Computed values

a-SiO2 functionalized with OH at 4.1 groups/nm², C atom (in C12H34N4Zr; bonded to 3 H and N; one of 4 alike) of reacted Zr(NEtMe)4 (turned into C12H34N4Zr (with H2 from the slab, on O)), θ = 0.69 nm⁻² | PBEsol ΔSCF on r2SCAN+rVV10 geometries (remark: its lab check passed, but had no case like this; one small patch, and a learned potential made the glass; the surface is metastable, as it has a lower form; other products may be lower) | C 1s binding energy (referenced to the vacuum level of the adsorbate-free surface, calibrated to one measured line) 291.41 eV